Simulation summary

Within HSE, NbWTi2Si4 [Pmm2] is found to have a density of states within about 0.2 eV of the Fermi level of 0.400 states/eV per atom.